[MACE-MPA-0 (machine-learned potential)] Cu₂SrBaSi₂ [P3̄m1]: C44 = 26.20 GPa, Voigt-Reuss-Hill Poisson ratio ν_VRH = 0.261, longitudinal wave speed cL in a polycrystal = 4.143 km/s, aggregate shear-wave velocity VS = 2.357 km/s, elastic Debye temperature θD = 270.2 K